First-principles data

compound & symmetry & case & lab value & theory & remark & result \\
\hline
Zr2Ni2GeSi & P4mm & - & - & r2SCAN-L & - & computed band gap 0.00 eV \\
TlAlPAs & Cc & - & - & r2SCAN50 & - & computed band gap 3.23 eV \\
GaAl4P5 & I-4m2 & in the unit cell of GaAl4As5 & - & PBEsol & - & lowest optical phonon at the zone centre (negative if imaginary) 86.61 cm⁻¹; mean electronic relative permittivity 9.191; long-wavelength refractive index (mean over directions) 3.032; birefringence (extraordinary less ordinary index) -0.011 \\
ScCuS2 & P-421m & - & - & MACE-MPA-0 (machine-learned potential) & - & lowest optical phonon at the zone centre (negative if imaginary) 77.87 cm⁻¹ \\
CaMg2Hg2 & I4/mmm & - & - & PET-MAD-S 1.6 (machine-learned potential) & - & volume 24.8 Å³ per atom \\
Ti2Cr & Cmcm & pressurized to 2 GPa & - & HSE06 & - & lowest optical phonon at the zone centre (negative if imaginary) 103.1 cm⁻¹ \\
Zn2Ga2O5 & R3m & ε_biax = +1.5% in the (10-10) plane & - & r2SCAN & without LO-TO splitting & top optical phonon 694 cm⁻¹ \\
ZrN & P-62m & ε_biax = +2.4% in the (0001) plane, all other strains zero & - & r2SCAN & - & density of states within about 0.2 eV of the Fermi level 0.676 states/eV per atom; energy relative to the unstrained cell 23.57 meV/atom; mean in-plane stress, positive in tension 11.34 GPa \\
AuCu4In & F-43m & - & - & HSE06 & - & computed band gap 0.00 eV \\
Ba3FeNb2O9 & P-3m1 & - & - & PBEsol & - & lowest optical phonon at the zone centre (negative if imaginary) 95.60 cm⁻¹ \\
In4P3As & P3m1 & - & - & PBEsol & - & energy of formation -0.20 eV per atom \\
C2GeSi7 & R3m & - & - & SevenNet-0 (machine-learned potential) & - & volume 15.7 Å³ per atom \\
Zr3C2 & R-3m & in the unit cell of Ta3C2 & - & HISS+SOC & - & computed band gap 0.00 eV \\
Ti2SSe2Te & P3m1 & - & - & r2SCAN+D3(BJ) & - & lowest optical phonon at the zone centre (negative if imaginary) 28.63 cm⁻¹ \\
TaCo3S4 & P-43m & - & - & r2SCAN & not the ground state; doubtful: the cells may be in different spin or electronic states, so their differences needn't come from the stated change & density 5.224 g/cm³; mean distance to the nearest neighbour 2.327 Å; lattice constant a 5.366 Å; mean distance from the Ta site to its 4 nearest neighbours 2.333 Å \\
Sr3CaSe8 & P2 & - & - & PBEsol & - & hole mass (harmonic mean over directions) 0.922 m_e; shear modulus (Hill average) 18.56 GPa; Young's modulus (Hill average) 48.50 GPa; highest zone-centre vibration of the computed cell 230.9 cm⁻¹; energy of mixing from SrSe2 and CaSe2 in the C2/c structure 3.167 meV/atom; Poisson's ratio (Hill average) 0.307 \\
PbAs2Te4 & R-3m & in the unit cell of GeAs2Te4 & - & HSEsol & - & computed smallest direct gap 0.759 eV \\
Sc3HfTa2P6 & C2/m & - & - & HSEsol & - & volume 16.9 Å³ per atom \\
Al8P5Sb3 & Pm & ε_biax = +0.75% in the (010) plane & - & HSE06 & - & computed band gap 1.03 eV \\
K2Cd2STe2 & C2/m & - & - & r2SCAN+D4 & - & mean electronic relative permittivity 5.194; long-wavelength refractive index (mean over directions) 2.279 \\
CsNaIn2Si2 & P4mm & - & - & HSE06 & - & energy of formation 0.05 eV per atom \\
tetragonal PbTiO3 & P4mm & +1.5% shear strain between [001] and [100] & unstrained PbTiO3 (P4mm): electronic permittivity = 6.25, refractive index = 2.668 (ceramic, at 633 nm) & PBEsol & - & lowest optical phonon at the zone centre (negative if imaginary) 93.91 cm⁻¹; mean electronic relative permittivity 6.987; long-wavelength refractive index (mean over directions) 2.643 \\
GeSi7 & R3m & on the lattice of SnSi7 & - & HSE06 & - & computed smallest direct gap 1.874 eV \\
GaAlAsSb & P3m1 & pressurized to 4 GPa & - & TPSSh & - & computed smallest direct gap 1.093 eV \\